Simulation summary

optB86b-vdW run on GeSi₂Sn₃ (Cm) finished: calculated gap between filled and empty levels = 0.000 eV